ZnCd2MgGe4N8 (space group Pc) by HSE06+D3 -> formation energy -0.30 eV per atom
VO2 (space group P4/nmm), (221) surface by r2SCAN meta-GGA -> surface energy 0.52 J/m²